We ran HSE06 on Mg3Zn5Ge4 (P-43m, No. 215) and found that its average volume per atom is 19.3 A^3/atom.
When Pt5SnSi (P4/mmm) is calculated with HSE06, the formation energy from the elements is -0.72 eV per atom.
We ran HSE06 on Ta3W4Mo (Pmm2) and found that its computed electronic band gap is 0.00 eV.
We ran r²SCAN+D3(BJ)-ATM on InGa4Sb2P3 (Cm, No. 8) and found that its computed electronic band gap is 0.77 eV.
We ran r²SCAN+D3(BJ) on LaIrH6 (R-3m) (+2.4% biaxial strain in the (11-20) plane, other dimensions held) and found that its lowest zone-centre optic mode frequency (negative when imaginary) is 60.99 cm-1, its ε∞ (isotropic average) is 6.046 and its isotropically averaged refractive index n(λ → ∞) is 2.459.
When Al3Y (Pm-3m, No. 221) (in the unit cell of Mg3Y) is calculated with r²SCAN, the average nearest-neighbor distance ⟨dNN⟩ is 3.300 Å and the average distance from the Al site to its 12 nearest neighbors is 3.300 Å.
We ran PBEsol on Be2HgZnTe4 (Cm, No. 8) (remark: doubtful) and found that its ε∞ (isotropic average) is 9.460 and its isotropically averaged refractive index n(λ → ∞) is 3.076.
When La6BiO12 (R-3, No. 148) is calculated with BEEF-vdW, the density of states within about 0.4 eV of the Fermi energy is 0.912 states/eV per atom.